Q: What does HSE06 give for Cs₂₄Cr₇MoO₂₈ (space group P1, triclinic)?
A: The energy of formation is -1.69 eV per atom.

Q: What does r2SCAN give for Ba₂CuSi (space group R3m, rhombohedral)?
A: The energy of formation is -0.32 eV per atom.

Task: estimate the r2SCAN result for HfCoGa (space group P6̄2m, hexagonal).
Answer: energy of formation -0.51 eV per atom

Q: What does r2SCAN+rVV10 give for Mg3Se2S (space group P-3m1)?
A: The energy of formation is -1.54 eV per atom.

Task: estimate the r2SCAN+rVV10 result for KPtSb2 (space group R3m).
Answer: energy of formation -0.53 eV per atom

Q: What does HSE06 give for Mg2MnWO6 (space group R3)?
A: The energy of formation is -2.40 eV per atom.

Q: What does r2SCAN give for Al₃₂PN₃₁ (space group P4̄3m, cubic)?
A: The energy of formation is -1.54 eV per atom.

Q: What does r2SCAN give for Sr₂AuBi (space group Fm3̄m, cubic)?
A: The energy of formation is -0.98 eV per atom.

Task: estimate the r2SCAN result for PtInSn (space group F4̄3m, cubic).
Answer: energy of formation -0.56 eV per atom

Q: What does r2SCAN give for Sr₃Ga₂O₆ (space group R3̄m, rhombohedral)?
A: The energy of formation is -2.61 eV per atom.

Q: What does r2SCAN+rVV10 give for A15 V₃Ir?
A: The energy of formation is -0.56 eV per atom.

Q: What does LDA give for Y₃SiN₂ (space group P6₃/mmc, hexagonal)?
A: The energy of formation is -1.55 eV per atom.

Q: What does r2SCAN+rVV10 give for CdTi₆N₄ (space group Cmcm, orthorhombic)?
A: The energy of formation is -1.49 eV per atom.

Q: What does r2SCAN give for Be₁₅RuO₁₆ (space group Cm, monoclinic)?
A: The energy of formation is -2.69 eV per atom.

Task: estimate the r2SCAN+rVV10 result for Ba₂In₂Bi₃ (space group C2/m, monoclinic).
Answer: energy of formation -0.70 eV per atom

Task: estimate the r2SCANh result for In₃₁AlO₄₈ (space group R3, rhombohedral).
Answer: energy of formation -1.87 eV per atom